DFT results

Formula & System & Theory & Remark & Result \\
\hline
α-cristobalite SiO2(101) with 4.9 single silanols per nm² & reaction O-SiCl3* + N2H4 → O-SiCl2(NHNH2)* + HCl (co-reactant's ligand exchange; following O-H* + SiCl4 → O-SiCl3* + HCl; the grafted Si is bonded to one O of the surface), 1.63 nm² cell & rev-vdW-DF2//r²SCAN+rVV10 & not checked against measurements & reactant adsorption energy (negative if bound) -0.97 eV; E(separated products) − E(separated reactants) 0.02 eV; final-state energy with the by-product desorbed, referenced to the isolated reactants (best site found) -0.18 eV; reaction energy from isolated reactants to adsorbed products (before desorption) -0.43 eV; gaseous product desorption energy 0.44 eV \\
clean 2×1-reconstructed Si(001) & reaction B(CH3)3(g) → B(CH3)2* + CH3* (dissociative adsorption; the two halves go to the two atoms of one dimer) at whichever two nearby dimer atoms give the lowest path (bare Si and bare Si), 2.36 nm² surface cell & HSE06-D3(BJ)//r²SCAN+rVV10 & not checked against measurements & reactant adsorption energy (negative if bound) -0.69 eV; reaction energy ΔE (separated reactants → product) -2.20 eV \\
H-covered AlN(000-1) & reaction Zn(C2H5)2(g) + H* → ZnC2H5* + C2H6(g) (exchange with a surface group; the molecule's C atom bonds to the surface group's H atom, and the rest of the molecule stays on the surface) at a surface N atom, 3/4 of top-layer atoms capped by H, 1.00 nm² supercell & r²SCAN+rVV10 & not checked against measurements & reactant adsorption energy (negative if bound) -1.23 eV; E(separated products) − E(separated reactants) -1.02 eV; reaction energy from isolated reactants to adsorbed products (before desorption) -1.29 eV; gaseous product desorption energy 0.27 eV \\
β-Si3N4(0001) terminated with 6.0 NH2 and 6.0 NH groups per nm² & reaction Si-N-H* + TaCl5 → Si-N-TaCl4* + HCl (next cycle's ligand exchange; following N-H* + SiCl4 → N-SiCl3* + HCl and then N-SiCl3* + NH3 → N-SiCl2(NH2)* + HCl and then N-SiCl2(NH2)* + NH3 → N-SiCl(NH2)2* + HCl and then N-SiCl(NH2)2* + NH3 → N-Si(NH2)3* + HCl; the grafted Si is bonded to one NH of the surface), 1.50 nm² surface cell & RPBE//r²SCAN+rVV10 & not checked against measurements & reactant adsorption energy (negative if bound) -0.62 eV; E(separated products) − E(separated reactants) 0.01 eV; final-state energy with the by-product desorbed, referenced to the isolated reactants (best site found) -0.05 eV; reaction energy from isolated reactants to adsorbed products (before desorption) -0.05 eV; gaseous product desorption energy 0.06 eV \\
otherwise H-terminated 3C-SiC(001)-(2×1) surface & reaction SiHCl3(g) → SiCl3* + H* (dissociative adsorption) at the two atoms of one dimer (bare Si and bare Si), surface cell area 1.52 nm² & HSE06-D3(BJ)//r²SCAN+rVV10 & not checked against measurements & adsorption energy before reaction (negative if bound) -0.76 eV; reaction energy from separated reactants to product -3.28 eV \\
H-covered Ge(001)-2×1 & reaction GeH2(g) + H* → GeH3* (insertion in a surface bond) at a surface Sn atom next to Ge, surface cell area 2.56 nm² & ωB97M-V//r²SCAN+rVV10 & not checked against measurements & adsorption energy before reaction (negative if bound) -0.86 eV; reaction energy from separated reactants to product -2.23 eV \\
six-coordinate site of α-AlF3(01-12) & ligand transfer F* + SOCl2 → Cl* + SOFCl, which hands Cl to a top Al atom (originally bonded to 6 F), surface unit cell of 1.92 nm² & rev-vdW-DF2//r²SCAN+rVV10 & not checked against measurements & adsorption energy before reaction (negative if bound) -1.26 eV; E_rxn, isolated reactants to isolated products 0.36 eV; reaction energy from the separated reactants to the adsorbed products, before desorption -0.60 eV; E_des of the gaseous product 0.96 eV \\
Ge(100)-(2×1), with one H on each dimer atom & etch step (*Ge)2(*GeH)GeF + H2O(g) → (*Ge)2GeF(OH) + *GeH2 (H2O breaking the Ge-Ge dimer bond), 1.28 nm² cell & HSE06-D3(BJ)//r²SCAN+rVV10 with a ωB97M-V cluster correction & not checked against measurements & reactant adsorption energy (negative if bound) -0.42 eV \\
adsorbate-free rutile GeO2(110) & etch step CHF3(g) → CHF2 (on 1 O) + F (on 1 Ge) (CHF3 breaking its C-F bond), 1.07 nm² supercell & rev-vdW-DF2//r²SCAN+rVV10 & not checked against measurements; sensitive to the slab's thickness & reactant adsorption energy (negative if bound) -0.49 eV; product energy relative to the separated reactants -1.39 eV \\
clean m-HfO2(001) & etch step *HfF3 + HF(g) → *HfF3-F + H (on 1 OH), where F is shared with Hf (HF splitting its H-F bond; once the site has reacted with 3 HF), surface unit cell of 1.06 nm² & HSE06-D3(BJ)//r²SCAN+rVV10 & not checked against measurements; the surface is metastable, as it has a lower form & adsorption energy before reaction (negative if bound) -0.63 eV; reaction energy relative to the separated reactants -1.32 eV \\
NiCl2(10-14) & ligand transfer Cl* + CH3COOH → CH3COO* + HCl, which hands CH3COO to a top Ni atom (originally bonded to 5 Cl), surface unit cell of 1.44 nm² & rev-vdW-DF2//r²SCAN+rVV10 & not checked against measurements & adsorption energy before reaction (negative if bound) -0.88 eV; E_rxn, isolated reactants to isolated products 0.37 eV; reaction energy from the separated reactants to the adsorbed products, before desorption 0.31 eV; E_des of the gaseous product 0.06 eV \\
H-terminated InN(0001) apart from the reaction site & reaction GaCH3(g) + NH2* → NH(GaH(CH3))* (insertion in a surface bond) at a surface In atom, H adatoms at 0.75 per surface atom, one of them on an adjacent In, 1.30 nm² cell & HSE06-D3(BJ)//r²SCAN+rVV10 & not checked against measurements; its electronic state is in doubt; the path was followed in a higher electronic state; the surface has already gained unpaired spins; the surface rearranged as it relaxed & adsorption energy before reaction (negative if bound) -2.53 eV \\
2×1-reconstructed diamond(001) surface, otherwise fully H-terminated & reaction H(g) + NH2* → NH* + H2(g) (abstraction by a radical) at a surface C atom, H on an adjacent C, 1.01 nm² surface cell & HSE06-D3(BJ)//r²SCAN+rVV10 & not checked against measurements & adsorption energy before reaction (negative if bound) -0.01 eV; energy of reaction between isolated reactants and isolated products -0.15 eV; reaction energy from separated reactants to adsorbed products, before desorption -0.23 eV; product desorption energy 0.07 eV \\
hydroxylated bixbyite In2O3(111), with 3.4 bridging OH per nm² & reaction O-H* + SiH3(NiPr2) → O-SiH3* + HNiPr2 (first ligand exchange), 1.78 nm² cell & r²SCAN+rVV10 & not checked against measurements & adsorption energy before reaction (negative if bound) -0.95 eV; energy of reaction between isolated reactants and isolated products -0.01 eV; best-site reaction energy including product desorption, from separated reactants to separated products (best of the sites found) -0.96 eV; reaction energy from separated reactants to adsorbed products, before desorption -1.28 eV; product desorption energy 1.27 eV \\
hydroxylated β-Ga2O3(010), with 5.8 terminal OH and 5.8 bridging OH per nm² & reaction O-In(acac)2* + H2O → O-In(OH)(acac)* + Hacac (co-reactant's ligand exchange; following O-H* + In(acac)3 → O-In(acac)2* + Hacac; the grafted In is bonded to one O and two OH of the surface), 1.37 nm² cell & ωB97M-V//r²SCAN+rVV10 & not checked against measurements; the reference surface relaxed to a lower form & adsorption energy before reaction (negative if bound) -0.93 eV; energy of reaction between isolated reactants and isolated products 0.73 eV; best-site reaction energy including product desorption, from separated reactants to separated products (best of the sites found) 0.29 eV; reaction energy from separated reactants to adsorbed products, before desorption 0.42 eV; product desorption energy 0.31 eV \\
hydroxylated wurtzite ZnO(0001) (5.6 bridging OH nm⁻²) & reaction O-GaCl2* + H2O → O-GaCl(OH)* + HCl (co-reactant's ligand exchange; following O-H* + GaCl3 → O-GaCl2* + HCl; the grafted Ga is bonded to one O and one OH of the surface), surface cell area 1.08 nm² & RPBE//r²SCAN+rVV10 & not checked against measurements; the polar slab has an unscreened field; the reference surface relaxed to a lower form & adsorption energy before reaction (negative if bound) -0.65 eV; energy of reaction between isolated reactants and isolated products 2.35 eV; best-site reaction energy including product desorption, from separated reactants to separated products (best of the sites found) 0.51 eV \\